Relaxed structures from a DFT study of these cases:
- HfCl4 adsorbed on a full inhibitor layer of butanal (bound by butanal → C4H7O* + ½ H2; 5.4 per nm²) on bare Pt(111)
- HfCl4 adsorbed on a full inhibitor layer of butanal (bound by butanal → C4H7O* + ½ H2; 5.4 per nm²), less one molecule per cell, on bare Pt(111)

They can include metastable forms and reference structures, such as a clean host or a free molecule. Learned potentials proposed many of the starting structures, and made any amorphous part.

A slab (C32Cl4H56HfO8Pt100), relaxed in r2SCAN+rVV10 with the first 50 atoms held:
201
Lattice="13.878 0 0 -6.939 12.0187 0 0 0 30" pbc="T T F"
Pt 0 1.602 6
Pt 2.776 1.602 6
Pt 5.551 1.602 6
Pt 8.327 1.602 6
Pt 11.102 1.602 6
Pt -1.388 4.006 6
Pt 1.388 4.006 6
Pt 4.163 4.006 6
Pt 6.939 4.006 6
Pt 9.715 4.006 6
Pt -2.776 6.41 6
Pt 0 6.41 6
Pt 2.776 6.41 6
Pt 5.551 6.41 6
Pt 8.327 6.41 6
Pt -4.163 8.814 6
Pt -1.388 8.814 6
Pt 1.388 8.814 6
Pt 4.163 8.814 6
Pt 6.939 8.814 6
Pt -5.551 11.217 6
Pt -2.776 11.217 6
Pt 0 11.217 6
Pt 2.776 11.217 6
Pt 5.551 11.217 6
Pt 1.388 0.801 8.266
Pt 4.163 0.801 8.266
Pt 6.939 0.801 8.266
Pt 9.715 0.801 8.266
Pt 12.49 0.801 8.266
Pt 0 3.205 8.266
Pt 2.776 3.205 8.266
Pt 5.551 3.205 8.266
Pt 8.327 3.205 8.266
Pt 11.102 3.205 8.266
Pt -1.388 5.609 8.266
Pt 1.388 5.609 8.266
Pt 4.163 5.609 8.266
Pt 6.939 5.609 8.266
Pt 9.715 5.609 8.266
Pt -2.776 8.012 8.266
Pt 0 8.012 8.266
Pt 2.776 8.012 8.266
Pt 5.551 8.012 8.266
Pt 8.327 8.012 8.266
Pt -4.163 10.416 8.266
Pt -1.388 10.416 8.266
Pt 1.388 10.416 8.266
Pt 4.163 10.416 8.266
Pt 6.939 10.416 8.266
Pt 2.792 0.002 10.511
Pt 8.36 0.02 10.495
Pt 11.158 0.014 10.54
Pt -1.37 2.383 10.513
Pt 1.414 2.412 10.523
Pt 4.242 2.377 10.533
Pt 6.985 2.395 10.52
Pt -2.758 4.777 10.49
Pt 0.049 4.799 10.522
Pt 2.797 4.786 10.516
Pt 5.609 4.805 10.51
Pt 8.396 4.787 10.529
Pt -4.156 7.235 10.502
Pt -1.341 7.207 10.479
Pt 1.445 7.237 10.539
Pt 4.216 7.174 10.521
Pt 6.946 7.185 10.536
Pt -2.75 9.617 10.525
Pt 2.789 9.616 10.508
Pt 5.598 9.615 10.479
Pt 9.747 2.39 10.631
Pt -5.492 9.625 10.59
Pt 0.03 9.58 10.572
Pt -6.886 11.992 10.592
Pt -1.372 12.009 10.553
Pt 4.243 4.003 12.734
Pt -1.294 4.061 12.75
Pt -2.676 6.41 12.682
Pt 4.244 8.794 12.706
Pt 2.861 11.232 12.746
Pt 0.073 1.638 12.8
Pt 2.866 1.666 12.756
Pt 7.036 4.042 12.768
Pt 0.082 6.427 12.778
Pt 2.827 6.41 12.779
Pt 8.374 6.411 12.773
Pt -1.273 8.849 12.806
Pt 7.02 8.79 12.771
Pt 0.12 11.219 12.752
Pt -2.655 11.291 12.799
Pt 8.512 1.683 12.864
Pt -4.102 8.763 12.926
Pt 5.646 11.153 12.853
Pt 5.694 1.64 12.984
Pt 11.237 1.604 12.989
Pt 1.475 4.032 12.981
Pt 9.818 4.092 13.039
Pt 5.595 6.39 13.024
Pt 1.511 8.814 13.042
Pt -5.436 11.254 12.989
C -3.336 8.631 14.712
C 6.49 1.42 14.755
O -2.098 8.692 14.806
C -4.676 11.505 14.773
O 7.726 1.519 14.87
C 11.781 1.642 14.878
C 1.608 3.737 14.934
C 10.279 4.47 14.924
C 5.245 6.359 14.92
C 1.825 9.012 14.934
O -3.446 11.363 14.883
H 4.62 4.29 14.985
O -0.916 1.798 15.133
O -2.437 4.458 15.273
Cl 5.371 10.621 15.319
O 2.273 2.825 15.36
H -0.089 4.957 15.361
O 2.93 8.706 15.437
H -0.079 9.929 15.351
H 8.503 5.5 15.477
O 5.39 7.397 15.6
H 0.735 0.591 15.7
H 9.878 2.105 15.67
C 4.721 5.153 15.657
H 5.298 0.074 15.785
C 0.856 4.687 15.839
H 10.361 0.457 15.868
C 10.732 1.486 15.947
C 9.171 4.749 15.921
H 1.449 5.613 15.865
H -4.988 9.188 15.929
C 0.775 9.511 15.882
C 5.693 1.078 15.974
H 4.801 1.711 15.992
H 8.562 3.837 15.975
H 3.71 5.449 15.969
H 9.299 7.514 15.981
C -4.13 8.514 15.984
C -5.495 11.829 15.98
H -6.128 10.954 16.179
H -0.46 7.817 16.364
H 1.267 10.304 16.461
H 6.432 4.246 16.569
C 0.353 8.374 16.836
C 5.539 4.786 16.896
Hf 4.5 8.828 16.872
H 2.805 1.111 16.998
H 1.186 7.683 16.96
H -2.706 9.696 17.035
H 0.099 3.161 17.114
C 2.241 0.203 17.218
H 7.38 0.475 17.152
C 0.636 4.105 17.231
H 10.296 6.074 17.183
H -2.475 7.985 17.234
C -3.245 8.759 17.204
C 6.49 1.098 17.275
H 11.783 2.741 17.327
C 9.709 5.158 17.289
C 11.233 1.797 17.354
H 4.275 3.088 17.392
H 5.877 5.698 17.39
H 6.857 2.11 17.471
H -3.969 11.444 17.454
H 10.418 4.403 17.628
H -1.08 5.362 17.642
H 11.943 1.024 17.661
H 1.602 3.862 17.682
C 4.73 3.952 17.878
H 9.334 2.61 18.022
C -0.146 5.056 18.123
H 7.94 6.168 18.053
Cl 3.409 7.128 18.148
Cl 6.538 8.845 18.088
H -0.801 9.676 18.137
Cl 3.398 10.533 18.112
H 0.602 1.236 18.185
C -0.041 8.899 18.208
C 10.082 1.885 18.348
H 3.927 4.55 18.307
C 8.612 5.351 18.323
H 0.434 5.953 18.343
H -1.642 11.604 18.266
C 1.313 0.435 18.402
H 8.007 4.447 18.436
C 5.665 0.596 18.452
H 9.58 0.927 18.462
C -3.974 8.815 18.534
H 4.796 1.228 18.638
H -4.701 9.627 18.562
H -6.202 11.556 18.638
H 5.358 3.596 18.697
H -4.515 7.892 18.741
H 0.829 9.321 18.715
H -0.442 8.097 18.832
H -0.397 4.58 19.074
H 1.877 0.721 19.292
H 10.44 2.196 19.333
H 9.04 5.582 19.3
H -3.258 8.975 19.343
H 6.266 0.569 19.363

A slab (C32Cl4H56HfO8Pt100), relaxed in r2SCAN+rVV10 with the first 50 atoms held:
201
Lattice="13.878 0 0 -6.939 12.0187 0 0 0 30" pbc="T T F"
Pt 0 1.602 6
Pt 2.776 1.602 6
Pt 5.551 1.602 6
Pt 8.327 1.602 6
Pt 11.102 1.602 6
Pt -1.388 4.006 6
Pt 1.388 4.006 6
Pt 4.163 4.006 6
Pt 6.939 4.006 6
Pt 9.715 4.006 6
Pt -2.776 6.41 6
Pt 0 6.41 6
Pt 2.776 6.41 6
Pt 5.551 6.41 6
Pt 8.327 6.41 6
Pt -4.163 8.814 6
Pt -1.388 8.814 6
Pt 1.388 8.814 6
Pt 4.163 8.814 6
Pt 6.939 8.814 6
Pt -5.551 11.217 6
Pt -2.776 11.217 6
Pt 0 11.217 6
Pt 2.776 11.217 6
Pt 5.551 11.217 6
Pt 1.388 0.801 8.266
Pt 4.163 0.801 8.266
Pt 6.939 0.801 8.266
Pt 9.715 0.801 8.266
Pt 12.49 0.801 8.266
Pt 0 3.205 8.266
Pt 2.776 3.205 8.266
Pt 5.551 3.205 8.266
Pt 8.327 3.205 8.266
Pt 11.102 3.205 8.266
Pt -1.388 5.609 8.266
Pt 1.388 5.609 8.266
Pt 4.163 5.609 8.266
Pt 6.939 5.609 8.266
Pt 9.715 5.609 8.266
Pt -2.776 8.012 8.266
Pt 0 8.012 8.266
Pt 2.776 8.012 8.266
Pt 5.551 8.012 8.266
Pt 8.327 8.012 8.266
Pt -4.163 10.416 8.266
Pt -1.388 10.416 8.266
Pt 1.388 10.416 8.266
Pt 4.163 10.416 8.266
Pt 6.939 10.416 8.266
Pt 2.79 0.003 10.51
Pt 8.359 0.022 10.495
Pt 11.155 0.017 10.542
Pt -1.373 2.384 10.513
Pt 1.415 2.415 10.518
Pt 4.242 2.378 10.533
Pt 6.984 2.395 10.521
Pt 0.047 4.799 10.519
Pt 2.796 4.788 10.516
Pt 5.608 4.806 10.51
Pt 8.394 4.787 10.529
Pt 11.117 4.776 10.491
Pt -4.156 7.235 10.502
Pt -1.343 7.207 10.479
Pt 1.443 7.239 10.538
Pt 4.214 7.175 10.52
Pt 6.946 7.186 10.535
Pt -2.751 9.617 10.525
Pt 2.787 9.619 10.508
Pt 5.596 9.616 10.479
Pt 9.744 2.392 10.636
Pt -5.493 9.625 10.59
Pt 0.027 9.581 10.572
Pt -6.888 11.992 10.591
Pt -1.374 12.009 10.553
Pt 4.24 4.004 12.734
Pt -1.297 4.058 12.747
Pt -2.678 6.407 12.682
Pt 4.242 8.798 12.704
Pt 0.118 11.222 12.749
Pt 2.861 11.236 12.748
Pt 0.073 1.639 12.792
Pt 2.862 1.666 12.754
Pt 7.032 4.042 12.769
Pt 0.08 6.425 12.776
Pt 2.825 6.411 12.778
Pt 8.369 6.413 12.773
Pt -1.275 8.848 12.806
Pt 7.017 8.794 12.772
Pt -2.658 11.291 12.799
Pt 8.511 1.686 12.868
Pt -4.104 8.762 12.925
Pt 5.645 11.159 12.856
Pt 5.689 1.639 12.984
Pt 11.237 1.609 13.001
Pt 1.472 4.032 12.98
Pt 9.814 4.094 13.045
Pt 5.592 6.395 13.02
Pt 1.51 8.816 13.038
Pt -5.44 11.253 12.988
C -3.339 8.627 14.711
C 6.483 1.412 14.755
O -2.1 8.687 14.807
C -4.682 11.504 14.774
O 7.719 1.514 14.872
C 11.768 1.649 14.899
C 1.588 3.743 14.937
C 10.255 4.473 14.936
C 5.232 6.365 14.915
C 1.82 9.019 14.931
O -3.453 11.364 14.884
H 4.596 4.3 14.976
O -0.936 1.815 15.165
O -2.465 4.474 15.294
H -0.086 9.936 15.335
Cl 5.36 10.628 15.32
O 2.256 2.837 15.371
H -0.129 4.934 15.351
O 2.922 8.705 15.438
H 8.473 5.501 15.478
C 4.699 5.162 15.649
O 5.385 7.402 15.598
H 0.715 0.577 15.694
H 9.858 2.11 15.675
H 5.324 0.043 15.793
C 0.824 4.695 15.83
H 1.396 5.634 15.835
H 10.335 0.46 15.871
C 9.137 4.749 15.924
H -4.998 9.174 15.921
C 0.773 9.536 15.873
C 5.687 1.062 15.973
C 10.708 1.488 15.957
H 4.776 1.668 15.98
H 8.528 3.836 15.971
H 3.688 5.464 15.956
H 9.3 7.503 15.976
C -4.136 8.506 15.98
C -5.504 11.825 15.979
H -6.127 10.944 16.182
H -0.428 7.831 16.398
H 1.264 10.349 16.424
H 6.405 4.254 16.567
C 5.508 4.789 16.891
C 0.364 8.426 16.86
Hf 4.493 8.829 16.876
H 2.779 1.128 16.991
H 1.213 7.762 17.021
H -2.724 9.699 17.029
H 0.102 3.178 17.136
C 2.225 0.215 17.215
H 7.374 0.506 17.175
C 0.619 4.135 17.233
H 10.259 6.066 17.195
H -2.481 7.989 17.234
C -3.255 8.759 17.201
C 6.474 1.119 17.278
C 9.667 5.154 17.297
C 11.199 1.791 17.368
H 11.75 2.736 17.35
H 4.255 3.079 17.367
H 5.84 5.699 17.393
H 6.827 2.14 17.453
H -3.977 11.466 17.458
H 10.37 4.395 17.64
H -1.129 5.353 17.623
H 11.909 1.018 17.674
H 1.59 3.923 17.689
C 4.694 3.947 17.859
H 9.304 2.61 18.042
H 7.899 6.172 18.049
C -0.184 5.087 18.106
Cl 6.53 8.848 18.09
H -0.867 9.717 18.097
Cl 3.387 10.528 18.115
H 0.565 1.229 18.165
Cl 3.411 7.123 18.152
C -0.066 8.988 18.206
H 3.878 4.537 18.275
C 8.566 5.353 18.325
H 0.372 6.005 18.299
H -1.629 11.628 18.309
C 1.292 0.447 18.395
C 10.044 1.873 18.358
H 7.957 4.452 18.437
C 5.651 0.635 18.463
H 9.533 0.917 18.453
C -3.986 8.817 18.53
H 4.765 1.251 18.621
H -4.715 9.626 18.555
H -6.204 11.56 18.646
H 5.311 3.598 18.689
H -4.524 7.893 18.74
H 0.775 9.479 18.698
H -0.426 8.194 18.863
H -0.415 4.629 19.071
H 1.849 0.759 19.281
H 10.401 2.162 19.349
H 8.991 5.585 19.303
H -3.271 8.982 19.339
H 6.243 0.652 19.379

A slab (C32Cl4H56HfO8Pt100), relaxed in r2SCAN+rVV10 with the first 50 atoms held:
201
Lattice="13.878 0 0 -6.939 12.0187 0 0 0 30" pbc="T T F"
Pt 0 1.602 6
Pt 2.776 1.602 6
Pt 5.551 1.602 6
Pt 8.327 1.602 6
Pt 11.102 1.602 6
Pt -1.388 4.006 6
Pt 1.388 4.006 6
Pt 4.163 4.006 6
Pt 6.939 4.006 6
Pt 9.715 4.006 6
Pt -2.776 6.41 6
Pt 0 6.41 6
Pt 2.776 6.41 6
Pt 5.551 6.41 6
Pt 8.327 6.41 6
Pt -4.163 8.814 6
Pt -1.388 8.814 6
Pt 1.388 8.814 6
Pt 4.163 8.814 6
Pt 6.939 8.814 6
Pt -5.551 11.217 6
Pt -2.776 11.217 6
Pt 0 11.217 6
Pt 2.776 11.217 6
Pt 5.551 11.217 6
Pt 1.388 0.801 8.266
Pt 4.163 0.801 8.266
Pt 6.939 0.801 8.266
Pt 9.715 0.801 8.266
Pt 12.49 0.801 8.266
Pt 0 3.205 8.266
Pt 2.776 3.205 8.266
Pt 5.551 3.205 8.266
Pt 8.327 3.205 8.266
Pt 11.102 3.205 8.266
Pt -1.388 5.609 8.266
Pt 1.388 5.609 8.266
Pt 4.163 5.609 8.266
Pt 6.939 5.609 8.266
Pt 9.715 5.609 8.266
Pt -2.776 8.012 8.266
Pt 0 8.012 8.266
Pt 2.776 8.012 8.266
Pt 5.551 8.012 8.266
Pt 8.327 8.012 8.266
Pt -4.163 10.416 8.266
Pt -1.388 10.416 8.266
Pt 1.388 10.416 8.266
Pt 4.163 10.416 8.266
Pt 6.939 10.416 8.266
Pt 2.805 0.013 10.543
Pt 11.127 0.011 10.52
Pt 1.424 2.417 10.494
Pt 4.218 2.385 10.533
Pt 6.974 2.406 10.507
Pt 12.483 2.366 10.503
Pt -2.753 4.774 10.495
Pt 0.048 4.787 10.518
Pt 2.789 4.805 10.521
Pt 5.592 4.826 10.498
Pt 8.397 4.796 10.514
Pt -4.123 7.242 10.54
Pt -1.36 7.179 10.514
Pt 1.435 7.235 10.528
Pt 4.209 7.196 10.532
Pt 6.961 7.21 10.506
Pt -2.744 9.618 10.534
Pt 0.058 9.615 10.531
Pt 2.794 9.617 10.518
Pt 5.595 9.614 10.478
Pt -6.875 11.989 10.517
Pt 5.585 -0.001 10.558
Pt 8.333 0.015 10.559
Pt 9.73 2.381 10.648
Pt -5.475 9.628 10.593
Pt 0.049 1.582 12.709
Pt -1.277 3.973 12.738
Pt 4.25 4.065 12.745
Pt 7.003 4.081 12.736
Pt 8.367 6.445 12.74
Pt -1.293 8.79 12.739
Pt 4.254 8.849 12.743
Pt 2.864 1.661 12.798
Pt -2.627 6.362 12.798
Pt 0.102 6.386 12.78
Pt 2.865 6.413 12.802
Pt 7.033 8.846 12.774
Pt -2.701 11.221 12.797
Pt 2.854 11.223 12.762
Pt 5.628 11.2 12.767
Pt 5.64 1.655 12.91
Pt 8.433 1.675 12.889
Pt 1.471 4.019 12.944
Pt 0.074 11.163 12.863
Pt 11.196 1.593 13.038
Pt 9.785 4.066 12.976
Pt 5.614 6.461 12.973
Pt -4.04 8.756 13.017
Pt 1.494 8.77 12.994
Pt -5.474 11.25 12.987
C 6.293 1.763 14.746
C 1.69 3.427 14.793
C 10.101 4.706 14.795
O 7.519 1.733 14.918
O -3.056 5.695 14.937
C 5.74 6.665 14.935
C -3.702 8.62 14.922
C 1.525 8.586 14.916
C -4.986 11.528 14.875
C 11.501 1.553 14.996
O 2.329 2.39 14.979
H 3.565 9.246 15.11
O -3.809 11.498 15.177
H 10.033 0.032 15.278
H 6.013 4.613 15.349
H 8.087 8.764 15.346
O 6.032 7.728 15.423
O -2.54 8.576 15.37
Cl -0.453 10.933 15.444
H 4.754 11.55 15.41
O 12.105 2.44 15.544
H 4.383 5.179 15.518
O 0.525 8.155 15.523
H 0.309 0.622 15.587
C 10.993 0.319 15.725
H 4.718 2.728 15.748
H 9.216 3.02 15.739
H 0.061 4.424 15.708
C 2.703 9.013 15.744
H 4.647 1.004 15.776
C 5.422 5.436 15.769
H 7.109 10.916 15.833
C 5.341 1.84 15.902
C -4.851 8.654 15.883
C -6.066 11.756 15.911
C 9.422 4.063 15.974
C 1.102 4.184 15.954
H 8.431 4.545 15.986
H 1.615 5.156 15.995
H 2.364 9.953 16.206
H 8.485 6.645 16.42
H 3.553 7.155 16.37
H -4.655 9.566 16.453
C 3.074 8.016 16.841
Hf -0.998 8.92 16.845
C 8.935 7.517 16.902
H 0.698 2.446 17.105
C 10.899 0.445 17.247
H 9.039 1.548 17.238
C 1.23 3.388 17.249
H -3.945 7.234 17.238
H 2.083 0.776 17.338
H 6.815 1.086 17.26
C 6.001 1.81 17.277
C 10.14 4.249 17.311
H 10.653 5.208 17.309
C 5.628 5.618 17.274
H 2.167 7.659 17.332
C -5.502 11.915 17.319
H 2.282 3.127 17.391
H 10.921 3.489 17.389
H 4.901 9.045 17.385
H 1.895 11.836 17.449
H 6.454 2.784 17.49
Cl -1.16 6.677 17.534
H 5.704 6.681 17.492
H -4.847 11.075 17.547
H 11.54 1.264 17.577
H 6.589 5.181 17.558
C 9.469 0.666 17.711
H 7.123 8.352 17.749
H 4.359 11.555 17.701
H 4.39 3.942 17.867
H 3.559 5.493 17.907
C 3.995 8.664 17.863
C 4.513 4.998 18.1
C 8.091 7.976 18.086
H 4.673 0.386 18.201
H -0.295 0.852 18.227
Cl -2.7 9.824 18.237
C 5.012 1.409 18.363
H 4.127 2.049 18.382
H -0.385 4.22 18.431
H 3.481 9.491 18.355
H 6.666 11.113 18.382
C -6.583 12.008 18.381
H 8.62 3.256 18.527
C 0.695 4.083 18.488
C 9.202 4.179 18.507
H 8.502 5.017 18.499
Cl 0.609 9.613 18.459
H 1.14 5.071 18.628
H 4.291 7.954 18.637
H 8.603 8.775 18.624
H 9.414 0.797 18.793
H 7.91 7.163 18.79
H 4.72 5.077 19.169
H 0.802 0.082 19.373
H 5.476 1.454 19.35
H 0.914 3.484 19.374
H 9.767 4.235 19.439
